Simulation summary

kyanite-type Al2GeO5, temperature: 300 by Boltzmann equation in r2SCAN => mean κ_lat at T = 300 K obtained by solving the phonon Boltzmann equation with r2SCAN force constants 21.52 W/m-K, r2SCAN phonon thermal conductivity κph in the direction of poorest heat conduction at 300 K 19.2 W/m-K, κL anisotropy (max/min) at 300 K from the r²SCAN phonon BTE 1.27, mean relative phonon linewidth at 300 K (BTE, r2SCAN) 0.82 %, r2SCAN BTE coherent share of κ_lat at 300 K 2.94 %
rhombohedral YBi3Te6 (space group R-3m, rhombohedral), temperature: 300 by Boltzmann equation in r2SCAN+rVV10 => mean κ_lat at T = 300 K obtained by solving the phonon Boltzmann equation with r2SCAN force constants 1.52 W/m-K, minimum principal component of κph(300 K) from the BTE at the r²SCAN level 0.66 W/m-K, κL anisotropy (max/min) at 300 K from the r²SCAN phonon BTE 2.95, mean relative phonon linewidth at 300 K (BTE, r2SCAN) 1.83 %, r2SCAN BTE coherent share of κ_lat at 300 K 8.55 %
rhombohedral ZnBe4Se5 (space group R3m, rhombohedral), temperature: 300, grain: 20 by Boltzmann equation in r2SCAN => mean κ_lat at T = 300 K obtained by solving the phonon Boltzmann equation with r2SCAN force constants 29.18 W/m-K, minimum principal component of κph(300 K) from the BTE at the r²SCAN level 16.17 W/m-K, κL anisotropy (max/min) at 300 K from the r²SCAN phonon BTE 2.21, mean relative phonon linewidth at 300 K (BTE, r2SCAN) 0.43 %, r2SCAN BTE coherent share of κ_lat at 300 K 0.39 %, average lattice thermal conductivity at 300 K for a grain size of 20 nm (r2SCAN) 6.2 W/m-K
K8SnBi4 (space group Fd-3m), temperature: 300 by Boltzmann equation in r2SCAN+rVV10 => mean κ_lat at T = 300 K obtained by solving the phonon Boltzmann equation with r2SCAN force constants 0.70 W/m-K, minimum principal component of κph(300 K) from the BTE at the r²SCAN level 0.70 W/m-K, κL anisotropy (max/min) at 300 K from the r²SCAN phonon BTE 1.00, mean fractional phonon linewidth ⟨Γ/ω⟩ at T = 300 K from vdW-corrected r²SCAN 2.7 %, relative coherence contribution to the lattice thermal conductivity at 300 K (dispersion-corrected r2SCAN) 16 %
PtTiO4 (space group I41md), temperature: 300 by Boltzmann equation in r2SCAN => mean κ_lat at T = 300 K obtained by solving the phonon Boltzmann equation with r2SCAN force constants 14.92 W/m-K, minimum principal component of κph(300 K) from the BTE at the r²SCAN level 14.12 W/m-K, κL anisotropy (max/min) at 300 K from the r²SCAN phonon BTE 1.17, mean relative phonon linewidth at 300 K (BTE, r2SCAN) 1.47 %, r2SCAN BTE coherent share of κ_lat at 300 K 3.51 %
AgCd2GaTe4 (space group I-42m), temperature: 300 by Boltzmann equation in r2SCAN+rVV10 => mean κ_lat at T = 300 K obtained by solving the phonon Boltzmann equation with r2SCAN force constants 2.06 W/m-K, minimum principal component of κph(300 K) from the BTE at the r²SCAN level 2.04 W/m-K, κL anisotropy (max/min) at 300 K from the r²SCAN phonon BTE 1.03, mean relative phonon linewidth at 300 K (BTE, r2SCAN) 2.99 %, r2SCAN BTE coherent share of κ_lat at 300 K 4.40 %
trigonal MgAs2O6 (space group P-31m, trigonal), temperature: 300 by Boltzmann equation in r2SCAN => mean κ_lat at T = 300 K obtained by solving the phonon Boltzmann equation with r2SCAN force constants 19.65 W/m-K, minimum principal component of κph(300 K) from the BTE at the r²SCAN level 9.37 W/m-K, κL anisotropy (max/min) at 300 K from the r²SCAN phonon BTE 2.64, mean relative phonon linewidth at 300 K (BTE, r2SCAN) 0.89 %, r2SCAN BTE coherent share of κ_lat at 300 K 1.44 %
monoclinic Lu2Be2CoGaO8 (space group P21/c, monoclinic), temperature: 300 by Boltzmann equation in r2SCAN => mean κ_lat at T = 300 K obtained by solving the phonon Boltzmann equation with r2SCAN force constants 11.36 W/m-K, r2SCAN phonon thermal conductivity κph in the direction of poorest heat conduction at 300 K 8.90 W/m-K, κL anisotropy (max/min) at 300 K from the r²SCAN phonon BTE 1.43, mean relative phonon linewidth at 300 K (BTE, r2SCAN) 1.23 %, r2SCAN BTE coherent share of κ_lat at 300 K 3.14 %
GaAlTe2 (space group R3m), temperature: 300 by Boltzmann equation in r2SCAN+rVV10 => mean κ_lat at T = 300 K obtained by solving the phonon Boltzmann equation with r2SCAN force constants 13.14 W/m-K, minimum principal component of κph(300 K) from the BTE at the r²SCAN level 1.68 W/m-K, κL anisotropy (max/min) at 300 K from the r²SCAN phonon BTE 11.22, mean relative phonon linewidth at 300 K (BTE, r2SCAN) 0.82 %, r2SCAN BTE coherent share of κ_lat at 300 K 0.15 %
trigonal CuScSe2 (space group P3m1, trigonal), temperature: 300 by Boltzmann equation in r2SCAN => mean κ_lat at T = 300 K obtained by solving the phonon Boltzmann equation with r2SCAN force constants 3.44 W/m-K, minimum principal component of κph(300 K) from the BTE at the r²SCAN level 2.76 W/m-K, κL anisotropy (max/min) at 300 K from the r²SCAN phonon BTE 1.37, r2SCAN average phonon linewidth-to-frequency ratio at 300 K 4.0 %, r2SCAN BTE coherent share of κ_lat at 300 K 4.44 %
rhombohedral LaHBr2 (space group R3m, rhombohedral), temperature: 300 by Boltzmann equation in r2SCAN+rVV10 => mean κ_lat at T = 300 K obtained by solving the phonon Boltzmann equation with r2SCAN force constants 6.50 W/m-K, minimum principal component of κph(300 K) from the BTE at the r²SCAN level 1.30 W/m-K, κL,max/κL,min (r2SCAN+vdW, 300 K) 7, mean fractional phonon linewidth ⟨Γ/ω⟩ at T = 300 K from vdW-corrected r²SCAN 1.0 %, r2SCAN BTE coherent share of κ_lat at 300 K 1.00 %
MgGeN2 (space group I-42d), temperature: 300 by Boltzmann equation in r2SCAN+rVV10 => mean κ_lat at T = 300 K obtained by solving the phonon Boltzmann equation with r2SCAN force constants 68.70 W/m-K, lattice thermal conductivity along the least conductive direction at 300 K (dispersion-corrected r2SCAN) 66.8 W/m-K, κL anisotropy (max/min) at 300 K from the r²SCAN phonon BTE 1.08, mean relative phonon linewidth at 300 K (BTE, r2SCAN) 0.36 %, r2SCAN BTE coherent share of κ_lat at 300 K 0.53 %
orthorhombic HfSnO4 (space group Cmmm, orthorhombic), temperature: 300, grain: 20 by Boltzmann equation in r2SCAN => mean κ_lat at T = 300 K obtained by solving the phonon Boltzmann equation with r2SCAN force constants 32.91 W/m-K, minimum principal component of κph(300 K) from the BTE at the r²SCAN level 25.31 W/m-K, κL anisotropy (max/min) at 300 K from the r²SCAN phonon BTE 1.84, mean relative phonon linewidth at 300 K (BTE, r2SCAN) 1.04 %, r2SCAN BTE coherent share of κ_lat at 300 K 0.95 %, average lattice thermal conductivity at 300 K for a grain size of 20 nm (r2SCAN) 9.6 W/m-K
Be4TeSe3 (space group P-43m), temperature: 300 by Boltzmann equation in r2SCAN+rVV10 => mean κ_lat at T = 300 K obtained by solving the phonon Boltzmann equation with r2SCAN force constants 49.59 W/m-K, lattice thermal conductivity along the least conductive direction at 300 K (dispersion-corrected r2SCAN) 49.6 W/m-K, κL anisotropy (max/min) at 300 K from the r²SCAN phonon BTE 1.00, mean relative phonon linewidth at 300 K (BTE, r2SCAN) 0.26 %, r2SCAN BTE coherent share of κ_lat at 300 K 0.40 %
triclinic GeNb2Te4 (space group P-1, triclinic), temperature: 300 by Boltzmann equation in r2SCAN+rVV10 => mean κ_lat at T = 300 K obtained by solving the phonon Boltzmann equation with r2SCAN force constants 9.35 W/m-K, lattice thermal conductivity along the least conductive direction at 300 K (dispersion-corrected r2SCAN) 1.59 W/m-K, κL anisotropy (max/min) at 300 K from the r²SCAN phonon BTE 8.55, mean fractional phonon linewidth ⟨Γ/ω⟩ at T = 300 K from vdW-corrected r²SCAN 0.8 %, r2SCAN BTE coherent share of κ_lat at 300 K 0.99 %
tetragonal CuHg2AlSe4 (space group I-42m, tetragonal), temperature: 300 by Boltzmann equation in r2SCAN => mean κ_lat at T = 300 K obtained by solving the phonon Boltzmann equation with r2SCAN force constants 0.90 W/m-K, minimum principal component of κph(300 K) from the BTE at the r²SCAN level 0.62 W/m-K, κL anisotropy (max/min) at 300 K from the r²SCAN phonon BTE 1.66, r2SCAN average phonon linewidth-to-frequency ratio at 300 K 6.3 %, r2SCAN BTE coherent share of κ_lat at 300 K 12.41 %